First-principles data

the gas-phase reaction Co(MeCp)(C2H4)2 → Co(MeCp)(C2H4) + C2H4 | r2SCAN-D4//PBE0-D3(BJ) (remark: this method missed its lab check) | bond dissociation energy at 298 K (as an enthalpy) 107.7 kJ/mol
gas-phase reaction La(SMe)3 → La(SMe)2 + SMe | ωB97M(2)//PBE0-D3(BJ) (remark: not checked against measurements) | bond dissociation energy at 298 K (as an enthalpy) 370.8 kJ/mol
gas-phase reaction SnMe3(OSiH3) → SnMe3 + OSiH3 | r2SCAN-D4//PBE0-D3(BJ) (remark: not checked against measurements) | bond dissociation energy at 298 K (as an enthalpy) 404.0 kJ/mol
gas-phase reaction Ti(NEtMe)(OMe)3 → Ti(OMe)3 + NEtMe | ωB97M-V//PBE0-D3(BJ) (remark: not checked against measurements; unsure, as CCSD(T) disagrees) | bond dissociation energy at 298 K (as an enthalpy) 275.0 kJ/mol | reaction free energy at 298 K and 1 bar 209 kJ/mol | reaction free energy at 500 K and 1 bar 163 kJ/mol | reaction free energy at 700 K and 1 bar 117 kJ/mol
gas-phase reaction Al(NH2)(NMe2)2 → Al(NMe2)2 + NH2 | ωB97M-V//PBE0-D3(BJ) (remark: not checked against measurements) | bond dissociation energy at 298 K (as an enthalpy) 459.3 kJ/mol | reaction free energy at 298 K and 1 bar 411 kJ/mol | reaction free energy at 500 K and 1 bar 378 kJ/mol | reaction free energy at 700 K and 1 bar 346 kJ/mol
gas-phase reaction ZrI(OMe)3 → ZrI(OMe)2 + OMe | PBE0-D3(BJ) (remark: not checked against measurements) | bond dissociation energy at 298 K (as an enthalpy) 455.1 kJ/mol | reaction entropy at 298 K and 1 bar 174 J/(mol K)
gas-phase reaction ReCp(CO)2(NCMe) → ReCp(CO)(NCMe) + CO, NCMe: acetonitrile | r2SCAN-D4//PBE0-D3(BJ) (remark: not checked against measurements; a ground state's spin is unsure) | bond dissociation energy at 298 K (as an enthalpy) 300.9 kJ/mol
gas-phase reaction AsMe2(NH2) → AsMe2 + NH2 | CCSD(T)//PBE0-D3(BJ) (remark: not checked against measurements) | bond dissociation energy at 298 K (as an enthalpy) 286.4 kJ/mol